Simulation summary

SrMnN₂ in #14
functional: r2SCAN
vibrational free energy (50 K): 59 meV/atom
vibrational free energy (100 K): 56 meV/atom
vibrational free energy (200 K): 44 meV/atom
vibrational free energy (298 K): 24 meV/atom
vibrational free energy (600 K): -75 meV/atom
vibrational free energy (1000 K): -262 meV/atom